Computed values

| compound | space group | theory | result |
|---|---|---|---|
| PbBaSO6 | P312 | PBEsol | VRH shear modulus G 35.12 GPa; modulus of elasticity (Hill average) 93.75 GPa; elastic tensor component C11 186.7 GPa; elastic tensor component C12 111.2 GPa; elastic tensor component C13 50.48 GPa |
| ZrLaBa2O6 | C2/m | MACE-MPA-0 (machine-learned potential) | VRH shear modulus G 30.97 GPa; modulus of elasticity (Hill average) 83.51 GPa; Poisson's ratio (Hill) 0.348; longitudinal sound speed in the polycrystalline material 4.806 km s⁻¹; transverse acoustic velocity v_T in polycrystalline form 2.320 km s⁻¹; Debye characteristic temperature from elastic data 300.0 K |